DFT results

compound, space group, system, method, remark, result
PtSe4, P21/c, "sheet, 2 layers", TM, -, density of states within about 0.2 eV of the Fermi level 0.331 states/eV per atom
MgZrAuAg intermetallic, F-43m, "tantalum-on-zirconium substitution, 1 in 8", HSE06, doubtful: it includes the strain energy of another functional's geometry, substitution energy 1.74 eV
Ti2TaCo3 intermetallic, Imma, "(001) face, 17.6 Å film", r2SCAN, -, surface energy 2.51 J/m2
RbAg3Te2 (rubidium silver telluride), P-3m1, "neutral tellurium on the silver site, 36-atom cell", r2SCAN, -, net spin moment of the cell 1 μB; largest spin moment on one atom 0.234 μB